Compound  Symmetry  Method  Bulk modulus B_0 [GPa]
cubic MgNbRuAl  F-43m  vdW-DF  143
hexagonal LaFe2Sn  P63/mmc  LDA  89
tetragonal NbAsO5  P4/nmm  r2SCAN  106
LiHfRhGe  F-43m  r2SCAN  153
cubic Ba4Ni  Pm-3m  r2SCAN  13
Sn3Zn3SeTe5  P2/m  PET-OMAD-S (machine-learned potential)  51
TiCr2B4  Immm  MACE-MPA-0 (machine-learned potential)  290
tetragonal Ca2TaCo4Si3  P-4m2  r2SCAN  129